Mg2GeSiN4 (P21), +1% biaxial strain in the (010) plane
functional: PBE0@PBE
calculated band gap: 5.38 eV

monoclinic YAl3O6 (C2/m, #12)
functional: vdW-DF-cx
electron effective mass: 0.40 electron masses

trigonal NbSi2CGe2 (P3m1, #156), at the lattice parameters of ZrSi2CGe2
functional: PBE
calculated band gap: 0.00 eV

tetragonal IrCo2Ag (P4/mmm, #123), at the lattice parameters of TaCo2Ag
functional: LDA (VWN)
magnetic moment: 1.11 μB per atom

cubic TlIn (Fd-3m, #227)
functional: r2SCAN+rVV10
density of states within about 0.4 eV of the Fermi level: 0.508 states/eV per atom

rhombohedral NaZrS2 (R3m, #160)
functional: PBE
density of states within about 0.2 eV of the Fermi level: 0.415 states/eV per atom
mean Fermi velocity: 4.800 10⁵ m/s
shear modulus (Hill average): 30.64 GPa
Young's modulus (Hill average): 78.45 GPa
elastic constant C11: 117.5 GPa
elastic constant C12: 36.84 GPa

trigonal LaBiAl2O6 (P-3m1, #164)
functional: SevenNet-0 (machine-learned potential)
formation energy: -2.54 eV per atom

orthorhombic Ga2AlN3 (Imm2, #44), uniaxial [010] strain of -1%
functional: r2SCAN+rVV10+SOC
volume: 10.9 Å³ per atom

monoclinic RuPt2NiSi4 (Pm, #6)
functional: PBEsol
formation energy: -0.68 eV per atom

cubic CrCo2Si (Fm-3m, #225)
functional: r2SCAN
density of states within about 0.2 eV of the Fermi level: 0.475 states/eV per atom
mean Fermi velocity: 2.415 10⁵ m/s
spin polarisation near the Fermi level: 99.95 %
largest spin moment on one atom: 2.182 μB

monoclinic Se5Te (C2, #5), (010) in-plane biaxial strain of -1.5%
functional: PBE+D3(BJ)
longest distance from Te to its first shell of neighbours: 2.654 Å
strain normal to the (010) plane: 1.528 %

monoclinic NaAgLi2H8N4 (C2, #5), +3.6% [001] uniaxial strain, lateral dimensions fixed
functional: vdW-DF2
calculated smallest direct gap: 2.815 eV

NbN (Fm-3m)
functional: r2SCAN
remark: without LO-TO splitting
highest zone-center phonon: 384 cm⁻¹

PtPdAu2 (P2/m)
functional: EAM (force field)
remark: without LO-TO splitting
highest zone-center phonon: 171 cm⁻¹

Y3Co13Si2 (P6/mmm)
functional: PBE
formation energy: -0.27 eV per atom

HgIn (R-3m), -2.4% biaxial strain in the (0001) plane
functional: PET-OMAD-S (machine-learned potential)
remark: without LO-TO splitting
highest zone-center phonon: 132 cm⁻¹